Computed values

Within PBEsol, intermetallic Ca2Ni3 (#164) (in the Sr2Ni3 lattice) is found to have a density of states within about 0.2 eV of the Fermi level of 0.945 states/eV per atom. Ba2CaF6 (I4/mmm) was studied in HSE06, where its computed band gap equals 8.33 eV.